Calculated properties

r2SCAN meta-GGA run on Al3InGe4O14 in R-3m finished: formation energy = -2.1 eV/atom
DFT-LDA run on hexagonal CaAgAs in #189 finished: formation energy = -0.9 eV/atom
HSE06 hybrid DFT run on tetragonal Ta₂NbMo₃ in #123 (remark: doubtful: it includes the strain energy of another functional's geometry) finished: formation energy = -0.2 eV/atom
DFT-LDA run on tetragonal ordered Y₂Co₂In₀.₅Ga₀.₅ in #83 (remark: doubtful: it includes the strain energy of another functional's geometry) finished: formation energy = -0.3 eV/atom
DFT (PBEsol) run on orthorhombic ScZrGa₄ in #44 finished: formation energy = -0.6 eV/atom
MS1 run on BaPtZn in P-6m2 (remark: doubtful: it includes the strain energy of another functional's geometry) finished: formation energy = -0.6 eV/atom
r2SCAN meta-GGA run on monoclinic MgZn₂Cd₃S₂Se₄ in #8 finished: formation energy = -0.9 eV/atom
MS1 run on monoclinic ordered W₀.₅Mo₀.₅S₀.₅Se₁.₅ in #10 (remark: doubtful: it includes the strain energy of another functional's geometry) finished: formation energy = -0.6 eV/atom
MACE-MPA-0 (machine-learned potential) run on monoclinic ordered Mg₁.₅Zn₀.₂₅Cd₀.₂₅IrSi in #8 finished: formation energy = -0.5 eV/atom
DFT (PBEsol) run on tetragonal CaV₂Ga₄ in #139 finished: formation energy = -0.3 eV/atom
DFT-LDA run on monoclinic NbWTe₄ in #8, 2D form, 1 layer thick (remark: doubtful: it includes the strain energy of another functional's geometry) finished: formation energy = -0.1 eV/atom
DFT (PBEsol) run on orthorhombic Zr₂Ag₂InSn₃ in #69 finished: formation energy = -0.3 eV/atom